DFT results

Within r2SCAN+rVV10, the etch reaction 1/2 Cr2O3(s) + 3 CH3COOH(g) → Cr(CH3COO)3(g) + 1.5 H2O(g) of Cr2O3 (bulk) (space group R-3c) (remark: the last uptake includes an O atom's return to its site) is found to have an overall reaction energy per atom removed of 0.50 eV.

the clean ZrN(100) surface after uptake of 7.2 H atoms/nm² (0.84 nm² supercell) was studied in rev-vdW-DF2//r2SCAN+rVV10 (remark: a rebuilt layer, which a real surface needn't reach), where its work function equals 4.42 eV and its change in work function from the unmodified surface equals 1.69 eV.

Within RPBE//rev-vdW-DF2, the reaction TiCpCl3* → Ti(cyclo[CCHCHCHCH])Cl3* + H* on Al-terminated Al3Ti(110) precovered with 17.1 H per nm² (supercell area of 1.4 nm²) (remark: the surface itself rearranges; the layer rearranges into a higher form than its reference, and a lower one may exist; the search may have missed a lower arrangement of the layer) is found to have an energy of the transition state less that on the clean surface, both relative to the gas of 0.01 eV.

a lone tungsten adatom on a pseudomorphic Ru monolayer film on Pt(111) was studied in transition-state theory on r2SCAN+rVV10 (remark: not checked against measurements; the adatom is metastable, as it's lower once it enters or rearranges the surface; the program warned about an electronic state; the slab's magnetism may be an artefact; the added element's arrangement is assumed; the prefactor is assumed, and may be tenfold off), where its rate per path of exchange with a surface atom (25 °C) equals 7.0 s⁻¹, its rate per path of exchange with a surface atom (100 °C) equals 2200 s⁻¹, its rate per path of exchange with a surface atom (250 °C) equals 1.7e+06 s⁻¹ and its rate per path of exchange with a surface atom (400 °C) equals 7.1e+07 s⁻¹.

Within TASK, Zn-on-Si substitutional defect near the amorphous SiO2/amorphous InGaZnO4 heterointerface (distance to interface 2 = 2.1 Å, in a-SiO2, O coordination number 4) (remark: one site in one model; includes a wider rearrangement of the stack; involves a charge at which the stack's own anions bond to each other; not converged with the cell's size; the same calculation in HSE06 missed its lab check) is found to have an effective correlation energy U (charge 0) of 1.84 eV and an effective correlation energy U (charge -1) of 0.08 eV.

The reaction CH3* + H* → CH4(g) (recombinative desorption) at an adatom and the nearest rest atom (Ge-CH3 and Ge-H) on otherwise adsorbate-free Ge(111)-2×2 with adatoms (1.66 nm² supercell) was studied in HSE06-D3(BJ)//r2SCAN+rVV10 (remark: r2SCAN+rVV10 missed its lab check on barriers), where its activation barrier equals 2.43 eV and its reverse barrier (from the adsorbed products) equals 2.21 eV.

The (C_O + Mg_Hf) complex in ferroelectric orthorhombic hafnium oxide (charge +1, at a 3-fold site of O, C1 symmetry, local vibrational mode: the highest of 2) was studied in HSE06 at r2SCAN's lattice (remark: its lab check passed, but had no case like this), where its harmonic wavenumber equals 1133 cm-1.

Within r2SCAN, an isolated [10-10] wire in vacuum, 0.77 nm in diameter, of rhenium (space group P63/mmc) (resolved by projection on spheres around the atoms, axial current, 300 K, 15 atoms in the 1D unit cell) is found to have a share of the ballistic conductance (on the undercoordinated atoms) of 96.0 %.

an unsupported (110) nanosheet of 10 cation layers taken from cubic rock-salt GaN (Fm-3m) (2×2 supercell, 5 H2O adsorbed on each surface per 50 Å² cell) was studied in r2SCAN on r2SCAN+rVV10 geometries (remark: not checked against measurements), where its energy relative to the bulk wurtzite (P63mc) phase and free H2O at 0 K equals 539.8 meV per cation and its energy of the crystal that it was cut from relative to the bulk wurtzite (P63mc) phase equals 929.5 meV per cation.

Within r2SCAN on r2SCAN+rVV10 geometries, a surface Zr atom (bonded to 6 O, and to 2 Br of the adsorbate; 1.3 Å below the adsorbate-free surface's top heavy atom) beside reacted Br2 (split into Br (on Zr) and Br (on O and Zr)) on bare monoclinic ZrO2(-111) (coverage 0.75 per nm²) (remark: other products may be lower) is found to have a Bader charge of Zr (ground state) of 2.60 e and a Bader charge of Zr (with the core hole, counting its charge) of 2.60 e.

the reaction Ir(EtCp)(chd)* → Ir(EtCp)* + chd* on Ir(100) (chd: 1,3-cyclohexadiene) was studied in RPBE//rev-vdW-DF2 (remark: a much lower path may exist; DFT didn't follow the whole path), where its energy of the transition state relative to the gas-phase reactant equals 3.81 eV.

Within r2SCAN+rVV10, wurtzite GaN with 16.7% Mg and 16.7% Ti on the cation sublattice ((0001) film, εxx = εyy = +2%, single SQS cell (Ga32Mg8Ti8N48)) (remark: this method missed its lab check) is found to have an optical permittivity perpendicular to c of 5.90 and an optical permittivity along c of 6.09.

The etch step (*Ge)(*Si)GeF2 + HF(g) + H2O(g) → (*Si)GeF3 + *GeH + H2O(g) (HF breaking the Ge-Ge back bond, with H2O as the proton's relay; once the site has reacted with 1 HF) on (2×1) Si0.5Ge0.5(100) with one hydrogen atom chemisorbed on each atom of the surface dimers (the Ge atom with initial neighbours F 1.75 Å, F 1.77 Å, Si 2.39 Å, Ge 2.42 Å, cleaving its 2.42 Å bond, 1.22 nm² slab cell) was studied in r2SCAN+rVV10 (remark: not checked against measurements; one random arrangement of the alloy), where its co-adsorption energy of both molecules before reaction (negative if bound) equals -1.03 eV, its reaction energy (from the separated reactants to the separated products) equals -0.07 eV, its reaction energy (from the separated reactants to the adsorbed products, before desorption) equals -0.46 eV and its desorption energy of the gaseous product equals 0.39 eV.

Within r2SCAN, an In atom (bonded to 5 O at 2.05 to 2.35 Å) in a-InGaZnO (In:Ga:Zn = 5:1:6) (pristine structure from quench run 5) (remark: such values missed their lab check, which had only other elements; a learned potential made the glass) is found to have a quadrupole coupling C_Q of ¹¹⁵In of -225 MHz and a field-gradient asymmetry η of 0.81.

Within PBEsol, monolayer GeSe in the SnS structure (at -4% biaxial strain, in a form that is relaxed from a start with the two planes slid opposite ways, and the metals close together between the chalcogens, on the polar form's lattice) (remark: not checked against measurements) is found to have an energy relative to the polar form of 37.71 meV per 4-atom cell.

Within HSE06 on r2SCAN geometries, an O atom (bonded to 3 Ga at 1.83 to 1.88 Å) in a-InGaZnO (In:Ga:Zn = 3:2:1) (pristine structure from quench run 8) (remark: such values missed their lab check; a learned potential made the glass) is found to have a quadrupole coupling C_Q of ¹⁷O of 5.95 MHz.

Within HSE06, Bi on Al's site in GaAl7N8 (space group Cm) (an ordered alloy, on the 4b site with 4 N neighbours at a mean 1.89 Å) (remark: spin-orbit coupling matters here, and is left out; the host's gap may be too narrow) is found to have a transition level above valence band (+2/+1) of 1.88 eV, a transition level below conduction band (+2/+1) of 3.35 eV, a transition level above valence band (+1/0) of 2.57 eV and a transition level below conduction band (+1/0) of 2.66 eV.

The band of the symmetric Si-N stretch of N bonded to Hf and two Si (mixed with the Si-N stretch of NH bonded to Hf and Si; one mode per cell) at the reacting site after the step N-H* + N-Hf(NH2)3* → (N)2Hf(NH2)2* + NH3 (earlier: HfCl4 binds at N-H and loses Cl as HCl, then NH3 replaces the grafted group's Cl with NH2, releasing HCl (three times)) on β-Si3N4(0001) with surface densities of 6.0 nm⁻² for NH2 and 6.0 nm⁻² for NH (1.5 nm² surface cell) was studied in r2SCAN+rVV10 (remark: such values missed their lab check in r2SCAN+rVV10; the product may have lower forms), where its harmonic wavenumber equals 825 cm-1.

Within PBEsol, hydrogen diffusion along the [001]-tilt Σ13 (510) symmetric grain boundary in bcc Mo (remark: the same calculation in r2SCAN missed its lab check) is found to have a segregation energy from its most stable site in bulk Mo (negative if bound) of -1.05 eV.

the reaction CNH* → CN* + H* on Al-terminated NiAl(100) was studied in RPBE//rev-vdW-DF2, where its activation barrier from the adsorbed reactant equals 1.56 eV.

Within HSE06 (relaxed in HSE06), amorphous indium titanium oxide (In:Ti = 5:1 in atomic ratio) with interstitial hydrogen (remark: a learned potential made the glass; not checked against measurements; only 6 of 18 sites gave a value) is found to have a standard deviation over sites of the lowest single-hop barrier (charge -1, from H on metal to a hydroxyl) of 0.37 eV.

The (Se_As + Si_As) complex in zincblende gallium arsenide (space group F-43m) (defect charge 0, Cs point symmetry) was studied in PBEsol at r2SCAN's lattice, where its mean distance from Si to 4 Ga neighbours (for the defect's Si, 64-site cell, one k-point) equals 2.370 Å.

A Zn atom (with a share of the trapped electrons; neighbours O at 1.90, 2.02 and 2.09 Å; nearest metal Ga at 2.46 Å; 1.81 Å from the defect) at an O vacancy with one H 2.1 Å away (charge -1; as H on metal; the missing O was bonded to 1 Ga and 3 Zn; the metals nearest to the vacant site are Ga at 1.5 Å, Zn at 1.7 Å, Zn at 1.8 Å, Zn at 2.0 Å and Zn at 3.3 Å) in a-InGaZnO (In:Ga:Zn = 1:1:2) was studied in HSE06 ΔSCF on r2SCAN geometries (remark: not checked against measurements; a learned potential made the glass; it may ionize in a larger cell; metals trap two of the electrons, and in HSE06 such forms are almost never as stable as charge +1; without the cell's charged background, about 0.2 eV higher per unit of positive charge), where its core-level Zn 2p binding-energy shift (relative to its element's mean in the defect-free film) equals -0.04 eV.

Within PBEsol on r2SCAN geometries, amorphous W50Si20N30 with one W atom replaced by Ti (mean of the per-site values) (remark: not checked against measurements; a learned potential made the glass) is found to have a substitution energy (against bulk Ti and bulk W) of -1.88 eV.